- pristine Cu(111), surface Cu atom (bonded to 9 Cu, and to Br of the adsorbate; level with the adsorbate-free surface's top heavy atom; one of 4 alike) beside intact adsorbed TiBr4, adsorbate coverage of 1.14 per nm²: PBEsol ΔSCF on r²SCAN+rVV10 geometries (remark: its lab check passed, but had no case like this) Cu 2p3/2 core-level binding energy relative to EF (calibrated against one experimental peak) 932.62 eV, Cu 2p3/2 BE shift from the substrate signal -0.19 eV